First-principles data

perovskite barium metastannate, started as Amm2 by LDA -> calculated minimum direct energy gap 0.777 eV; vs experimental value: smallest direct gap = 3.5 eV (single crystal, onset of direct absorption, approximate, ellipsometry)
LiBiSn2O6 (R3), at 8 GPa by HSE06@PBE -> calculated minimum direct energy gap 3.919 eV
LiO4Br, sheet by revPBE -> calculated minimum direct energy gap 3.802 eV
Zn₂InGaAl₂O₈ (No. 6), on the lattice of Cd2InGaAl2O8 by PBE0@PBE -> calculated minimum direct energy gap 3.851 eV
alpha-GeTe (R3m), +0.8% biaxial strain in the (11-20) plane by LDA -> calculated minimum direct energy gap 0.572 eV
ScYN2 (I41/amd) by mBJ -> calculated minimum direct energy gap 0.999 eV
ZrHf₃O₈ (No. 65) by HSE03 -> calculated minimum direct energy gap 5.302 eV
InGaAl₂N₄ (No. 121), +6.75% shear strain between [100] and [001] by HSE06@PBE -> calculated minimum direct energy gap 2.794 eV
zinc-blende gallium monophosphide (No. 216) by HSE06@PBE -> calculated minimum direct energy gap 2.789 eV; vs experimental value: smallest direct gap = 2.78 eV (zincblende, 300 K, at zone centre)
Ge₅Se₄Te (No. 12), at 2 GPa by optB88-vdW (remark: doubtful: the gap is so narrow that the bands may be crossed or inverted) -> calculated minimum direct energy gap 0.049 eV
Sc₂GaN₃ (No. 71) by r2SCAN -> calculated minimum direct energy gap 2.147 eV
rock-salt sodium fluoride by BLYP -> calculated minimum direct energy gap 5.991 eV; vs experimental value: band gap = 11.6 eV (NaCl structure)